## trigonal MgN2Si in P3m1, Al_Si, on 1 of 9 sublattice sites
PBEsol results
remark: doubtful: the moment doesn't fit the electron count, so bands are partly filled on this k-mesh
net spin magnetization integrated over the cell: 0.778 Bohr magnetons
largest atomic spin magnetic moment: 0.207 Bohr magnetons

## InGaAlAs3 in P3m1
PBEsol results
remark: without LO-TO splitting
highest Γ-point phonon frequency: 355 cm-1

## monoclinic Hf2S6Ti in C2/m
r2SCAN+D3(BJ) results
mean atomic volume: 21 A^3/atom

## rhombohedral CdMgSe2 in R-3m, (11-20) face, slab thickness = 7.9 Å
HSE06@PBE results
theoretical energy gap: 1.4 eV